## SrCuAs [P63/mmc]
HSE06 under pressure (with r2SCAN+U's cells and pressures) results
derivative of the minimum direct HSE06 bandgap with respect to ln V: -4.43 eV

## BiSi2O4 [R-3m, #166]
r2SCAN+rVV10 results
magnetic moment: 0.00 μB/atom

## hexagonal FeInO3 [P63/mmc]
r²SCAN results
energy gain of the lowest magnetic state found (collinear or noncollinear) over the trial's own order: 9.8 meV per magnetic atom
energy gain of noncollinear order at fixed geometry: 17.7 meV per magnetic atom
angle between the nearest non-collinear spins: 120 degrees
noncollinear (NCL) energy gain ΔE vs. the lowest collinear (CL) state: 9.7 meV per magnetic atom
energy lowering from the most stable planar or collinear to a non-coplanar spin structure: 0.0 meV per magnetic atom
ΔE = E(FM) − E(lowest order, noncollinear included): 282 meV per magnetic atom

## Rb2(NH2)Cl [Pmmn, #59]
r2SCAN+rVV10 results
atomic volume: 18.8 A^3/atom